Calculated properties

Calculations on rhombohedral B2O6SnZr (R-3) with r²SCAN yield a mean atomic volume of 12.2 Å3/atom. Calculations on monoclinic Na4P2S6 (C2/m) with r²SCAN yield a mean atomic volume of 22.7 Å3/atom.